First-principles data

Task: estimate the EAM (force field) result for Ni₃Co₂Fe in P4mm (remark: without LO-TO splitting).
Answer: top zone-centre optical mode 314 1/cm

Q: What does SevenNet-0 (machine-learned potential) give for MoW₂Si₆ in Fmmm (remark: without LO-TO splitting)?
A: The top zone-centre optical mode is 352 1/cm.